- zircon-type hafnium silicate, P–Ti defect pair (P_{Si}–Ti_{Hf}), charge 0, spin 1/2, about C2v symmetry, nucleus: Ti with 8 O at 2.08 to 2.63 Å, part of the defect and with the most spin: r2SCAN on HSE06 geometries (remark: not checked against measurements) quadrupole coupling eQVzz/h of ⁴⁷Ti -43.0 MHz
- Ru2Al3 [I4/mmm], vacancy-mediated Y diffusion, substitutional on the Al site, paired with an Al vacancy, chemical potentials limited by the elemental phases or spontaneous vacancy formation, competing compounds neglected: RPBE on r2SCAN geometries (remark: the same calculation in r2SCAN missed its lab check; an upper bound; diffusion in real samples may be far faster) activation energy of diffusion with equilibrium vacancies (Ru-rich) 3.01 eV, activation energy of diffusion with equilibrium vacancies (Al-rich) 4.13 eV
- Mo(110) + 0.5 ML O (3-fold hollow, 2×1), one impact of a neutral 25 eV Kr atom, incident along the normal, on a line that passes 0.97 Å from Mo 0.1 Å below the top and 1.70 Å from Mo at the top, slab at 0 K: RPBE molecular dynamics (remark: not checked against measurements; one trajectory, not a mean) greatest depth of the Kr (below the host's highest atom, negative above it) -0.95 Å, greatest recoil energy of any of the slab's atoms 9.44 eV
- bilayer of MoSiGeN4 (N-Si-N-Mo-N-Ge-N from the bottom) on WSi2N4 in AbBcBbA BaAcAaB stacking, registry given bottom first, anions in caps, strained to a shared lattice constant a: optB86b-vdW (remark: not checked against measurements) computed band gap 1.32 eV
- protonolysis reaction Ti(OH)2Br2(g) + H2O(g) → Ti(OH)3Br(g) + HBr(g): ωB97X-D3(BJ) Ti-Br distance (reacting bond in the first reactant) 2.34 Å, Ti-Br Mayer bond order (reacting bond in the first reactant) 1.07, Hirshfeld charge on the Ti in the first reactant 0.52 e, H-O distance (reacting bond in the second reactant) 0.96 Å, H-O Mayer bond order (reacting bond in the second reactant) 1.00
- monoclinic hafnium oxide [P2_1/c], Ti–H defect pair (Ti_{Hf}–H_{i}), μ_tot(q = -1) = 0 μB, μ_tot(q = -2) = 1 μB, q = -1 in a metastable atomic configuration: DD-r2SCAN (remark: one charge is never the lowest (negative U); the pair isn't bound at some charges; such values missed their lab check) emission width at 0 K (electron capture at charge -1) 0.61 eV
- corundum (alumina), Y–vacancy defect pair (Y_{Al}–V_{O}), spin magnetic moments of 0 and 1 μB in charge states 0 and -1, respectively: r2SCAN meta-GGA (remark: such barriers missed their lab check, and real ones can be far lower) classical capture barrier from the configuration-coordinate curves (electron capture at charge 0) 0.01 eV, Marcus capture barrier (electron capture at charge 0) 0.01 eV
- ZB indium phosphide, Si–H defect pair (Si_{In}–H_{i}), charge +1, spin 1/2, about C3v symmetry, nucleus: In with 4 P at 2.54 to 2.59 Å, 6.86 Å from the atom with the most spin, mean of 3 alike: r2SCAN on HSE06 geometries (remark: this charge is never the stable one; the isotropic part lacks core polarization; in a test radical the isotropic part was over 25% off the all-electron value) isotropic ¹¹⁵In hyperfine coupling a 125 MHz, axial ¹¹⁵In hyperfine coupling b (A∥ = a + 2b) 7.81 MHz
- the gas-phase oxidative addition Co(CH2CHCH2)(CO)2 + CH3OH → CoH(CH2CHCH2)(CH3O)(CO)2: ωB97X-D3(BJ) Hirshfeld charge on the Co in the first reactant -0.01 e, O-H distance (reacting bond in the second reactant) 0.96 Å, O-H Mayer bond order (reacting bond in the second reactant) 0.98, Hirshfeld charge on the O in the second reactant -0.26 e
- wurtzite AlN [P63mc], Li on Al's site next to S on N's site, charge 0, spin 1/2, about Cs symmetry, nucleus: Li with 3 N at 1.88 to 2.21 Å and 1 S at 2.17 Å, part of the defect, 2.21 Å from the atom with the most spin: PBEsol on HSE06 geometries isotropic ⁷Li hyperfine coupling a -5.52 MHz, axial ⁷Li hyperfine coupling b (A∥ = a + 2b) 2.53 MHz, quadrupole coupling eQVzz/h of ⁷Li 0.39 MHz, net spin on the atom (in its Voronoi cell) 0.026 electrons
- Ga-Zn-O in the amorphous phase (Ga:Zn at. ratio 2:1), O atom (neighbours Ga at 1.84 Å (which has 4 O), Ga at 1.87 Å (4 O), Ga at 2.05 Å (5 O), Zn at 2.37 Å (6 O)), quenched structure 3, no defects, broadening of 1 eV, energy axis shifted so the ZnO peak matches experiment: r2SCAN with a full core hole (remark: such values missed their lab check; a learned potential made the glass) onset of the O K-edge absorption (where the cross-section reaches 0.25 Mb) 533.00 eV, centroid of the O K-edge absorption (over 528 to 548 eV) 538.70 eV, peak energy of the O K-edge absorption (1st of 2 peaks) 534.9 eV, peak energy of the O K-edge absorption (2nd of 2 peaks) 539.9 eV
- gaseous HfF2(NMe2), name: (dimethylamido)difluorohafnium: binary-encounter-Bethe (BEB) theory on G0W0 levels//ωB97X-D3(BJ) (remark: not checked against measurements) total electron-impact ionization cross section at 50 eV 13.9 Å², total electron-impact ionization cross section at 70 eV 15.0 Å², total electron-impact ionization cross section at 100 eV 14.9 Å², total electron-impact ionization cross section at 200 eV 12.4 Å², total electron-impact ionization cross section at 500 eV 7.53 Å², total electron-impact ionization cross section at 1000 eV 4.64 Å²
- RuTi [Pm-3m], one O atom captured by the Ti monovacancy, O neighbors: 1 Ru + 4 Ti, one Ru relocated (Ru site → Ti site), incl. vacancy formation energy, μ(O) from H2O (reactant) and H2 (product), μ(Ti) from elemental Ti: r2SCAN meta-GGA (remark: not checked against measurements) solution energy (without zero-point energy) 3.55 eV, solution energy (with zero-point energy) 3.33 eV
- SiO2 on 4H-SiC(0001) and (000-1), interstitial C (charge +1; spin moment 1 μB; 6.8 Å into the 4H-SiC from the interface at the Si face (0001) of 4H-SiC; nearest its centre are C at 0.0 Å, C at 1.3 Å and Si at 1.8 Å) in a stack: PBEsol on HSE06 geometries (remark: atoms' shifts narrowly missed their lab check; one small model of the interface) initial-state Si 2p binding-energy shift caused by the defect (mean over 2 atoms 3.1 Å from the defect's centre) 0.37 eV, initial-state C 1s binding-energy shift caused by the defect (mean over 3 atoms 3.1 Å from the defect's centre) 0.57 eV, initial-state C 1s binding-energy shift caused by the defect (one atom 3.2 Å from the defect's centre) 0.61 eV, initial-state Si 2p binding-energy shift caused by the defect (one atom 3.4 Å from the defect's centre) 0.41 eV
- OSG (SiCOH) with one methyl group per three Si atoms (modeled as Si30C10O55H30), reaction Si-O + H2S → Si-SH + H-O of one molecule with one Si-O bond, single representative site in the absence of the molecule, bond length 1.62 Å, bond angle 136° at O, nearest neighbors 4 O for the attacked Si and 2 Si for the leaving O: r2SCAN+rVV10 (remark: the glass is a bond-switching model) Bader charge of the attacked Si 3.27 e, Bader charge of the leaving O -1.63 e
- the reaction Al(C2H5)3* + CuCl* → Al(C2H5)3Cl* + Cu* on Al/Cu-terminated θ-CuAl2(101): optB88-vdW//rev-vdW-DF2 (remark: this method puts whole depositions too far uphill) reaction energy (each species adsorbed separately) 0.09 eV